DFT (r2SCAN) predicts that orthorhombic Ni6B2P (space group Immm, #71) has a N_3d(EF) of Ni in states/(eV·Ni atom) of 0.51, a N_2p(EF) of B in states/(eV·B atom) of 0.24 and a N_3p(EF) of P in states/(eV·P atom) of 0.28.